DFT results

Task: estimate the r2SCAN+rVV10 result for the (001) facet of LaSe2 [P21/c] (top layer LaSe2, then LaSe2, LaSe2, LaSe2 and LaSe).
Answer: surface energy σ 0.9 J/m^2

Q: What does DFT (r2SCAN) give for the (011) facet of ordered Ba1.5Ca0.5Si [Ibam] (top layer Si, then Ba)?
A: The surface energy σ is 0.6 J/m^2.

Q: What does r2SCAN+rVV10 give for the (010) facet of beta-ReCl4 (top layer Cl, then Cl)?
A: The surface energy σ is 0.1 J/m^2.

Task: estimate the DFT (r2SCAN) result for the (20-1) facet of Ca3Ag4In2 [C2/m] (top layer a half layer of Ca, then In).
Answer: surface energy σ 0.9 J/m^2

Q: What does r2SCAN+rVV10 give for the (010) facet of Sc2Te3 [Immm] (top layer Sc2Te3, then Sc2Te3)?
A: The surface energy σ is 0.4 J/m^2.

Task: estimate the DFT (r2SCAN) result for the (001) facet of SrMg2Pt [Cmcm] (top layer Mg, then SrPt).
Answer: surface energy σ 0.8 J/m^2

Task: estimate the DFT (r2SCAN) result for the (10-10) facet of Fe2Co3Ge [P-3m1] (top layer a half layer of CoGe, then FeCo).
Answer: surface energy σ 2.4 J/m^2

Task: estimate the DFT (r2SCAN) result for the (110) facet of Ba2Cu3VS6 [C2/c] (top layer S, then S and Ba).
Answer: surface energy σ 0.3 J/m^2

Q: What does DFT (r2SCAN) give for the (110) facet of B2 RuGa [Pm-3m] (top layer RuGa, then RuGa)?
A: The surface energy σ is 1.9 J/m^2.

Q: What does DFT (r2SCAN) give for the (100) facet of tetragonal Nb3Si (top layer Nb, then Si)?
A: The surface energy σ is 2.6 J/m^2.

Q: What does DFT (r2SCAN) give for the (001) surface of CoGa2S4 [I-4] (ending in half a plane of Ga over 2 S)?
A: The surface energy σ is 0.9 J/m^2.

Q: What does DFT (r2SCAN) give for the (100) facet of cotunnite-type SrH2 [Pnma] (top layer H, then H and Sr)?
A: The surface energy σ is 0.5 J/m^2.